Simulation summary

r²SCAN gives Ba6Mg23 (space group Fm-3m, No. 225) a compression modulus of 26 GPa.

r2SCAN+U predicts that SrZnFe(PO4)2 (space group P-1, No. 2) has a compression modulus of 89 GPa.

r2SCAN+rVV10 gives SrSn3Te4 (space group P4/mmm, No. 123) a compression modulus of 41 GPa.

r²SCAN predicts that Ta2O5 (space group Pmmn) has a compression modulus of 215 GPa.

r²SCAN gives Pa2Co6C (space group Fm-3m, No. 225) a compression modulus of 208 GPa.

r2SCAN+rVV10 predicts that Ca5Au3 (space group I4/mcm, No. 140) has a compression modulus of 43 GPa.

r2SCAN+rVV10 predicts that La3Mg7In4 (space group C2/m, No. 12) has a compression modulus of 48 GPa.

r2SCAN+rVV10 gives Zn4SeS3 (space group P-43m, No. 215) a compression modulus of 78 GPa.

r²SCAN gives Mg3SeS2 (space group Cc, No. 9) a compression modulus of 56 GPa.

r2SCAN+rVV10 predicts that CaNiIn4 (space group Cmcm, No. 63) has a compression modulus of 65 GPa.

r²SCAN gives Sr4PdO6 (space group R-3c, No. 167) a compression modulus of 104 GPa.

r²SCAN gives G-phase Sc6Ni16Si7 a compression modulus of 176 GPa.

r²SCAN predicts that Rb2PaF7 (space group C2/c, No. 15) has a compression modulus of 39 GPa.

r²SCAN gives Mg4Pt2Cd (space group R-3m, No. 166) a compression modulus of 85 GPa.

r²SCAN predicts that Ca3Al4Si6 (space group P-3m1) has a compression modulus of 65 GPa.

r2SCAN+rVV10 predicts that Sn3GeO8 (space group Immm, No. 71) has a compression modulus of 219 GPa.

r2SCAN+rVV10 gives In4SnTe7 (space group Pmn21) a compression modulus of 18 GPa.

r²SCAN gives GaAlAsP (space group I212121, No. 24) a compression modulus of 81 GPa.

r2SCAN+U predicts that GaV2O4 (space group I41/amd, No. 141) has a compression modulus of 206 GPa.

r²SCAN predicts that Fe7Co4Ga (space group P4/mmm) has a compression modulus of 190 GPa.

r²SCAN predicts that VCrB4 (space group P6/mmm) has a compression modulus of 255 GPa.

r²SCAN gives Mg2Nb2O7 (space group C2/m, No. 12) a compression modulus of 110 GPa.

r²SCAN gives TmBiO3 (space group R3c) a compression modulus of 59 GPa.

r²SCAN gives AgP2 (space group P21/c, No. 14) a compression modulus of 72 GPa.